Calculated properties

PBEsol gives the (100) surface of CaPtZnAl2 in I4mm (12.4 Å film) a calculated band gap of 0.00 eV.
r2SCAN gives Sn replacing In (Sn_In) (site 5 of 5) in AlIn5As6 in Pm (on 1 of 10 sublattice sites) (remark: doubtful) a substitution energy of 1.17 eV.
PBEsol+DMFT gives Fe replacing Ir (Fe_Ir) in CoIrMn4Si2 in P-4m2 (on 1 of 4 sublattice sites) a largest lasting moment of a d shell in the paramagnet of 2.710 μB and a largest instantaneous moment of a d shell of 3.046 μB.
PBEsol+DMFT gives S replacing O (S_O) (site 3 of 4) in CuRb4Si2O7 in P-1 (on 1 of 14 sublattice sites) a largest lasting moment of a d shell in the paramagnet of 0.821 μB and a largest instantaneous moment of a d shell of 0.924 μB.
AM05 predicts that Nb replacing Zr (Nb_Zr) in AlB2-type ZrB2 (on 1 of 8 sublattice sites) (remark: doubtful: it includes the strain energy of another functional's geometry) has a substitution energy of 0.86 eV.
rVV10 predicts that a nanosheet of Sn2Ti2ZrS10 in C2/m (layer count 2) has a cleavage energy of 0.38 J/m2.
PBEsol gives a (1 0 0)-oriented ZnPt5Mn2 surface in Pbam (5.4 Å thick layer) a net moment of 1.06 μB/atom.
HISS gives Tl2Li4ICl5 in I-42m a mean electron mass of 0.74 m_e.